DFT results

We ran r2SCAN ΔSCF on r2SCAN+rVV10 geometries on a surface F atom (bonded to Hf; 0.5 Å below the adsorbate-free surface's top heavy atom) beside intact adsorbed trisilylamine on fluorinated monoclinic HfO2(-111), with 18.3 F per nm² (coverage 0.76 per nm²) (remark: its lab check passed, but had no case like this; the surface is metastable, as it has a lower form; a bond of the surface opens) and found that its binding energy Eb of the fluorine 1s level with respect to the vacuum level of the surface without adsorbates (calibrated to one measured line) is 691.13 eV.